Formula, System, Theory, Remark, Result
clean Si(001)-2×1, "band of the Ge-P stretch of PH2 bonded to Ge (one mode per cell) at the reacting site after the step PH3(g) → PH2* + H* (at the two atoms of one dimer (bare Ge and bare Ge)), 2.4 nm² cell", PBEsol, "not checked against measurements; the product may have lower forms; rough, from few k-points", "absolute IR intensity A per cell (E ∥ surface, both directions summed) 3.9 km/mol"
"hydroxylated α-cristobalite SiO₂(101) (single silanols, 4.9 OH/nm²)", "band of the antisymmetric Zr-Cl stretch of Cl bonded to Zr (one mode per cell) at the reacting site after the step Hf-O-H* + ZrCl4 → Hf-O-ZrCl3* + HCl (earlier: HfCl4 binds at O-H and loses Cl as HCl, then H2O replaces the grafted group's Cl with OH, releasing HCl (three times)), simulation cell of 1.6 nm²", PBEsol, not checked against measurements; the product may have lower forms, IR intensity per cell with the field normal to the surface 40 km/mol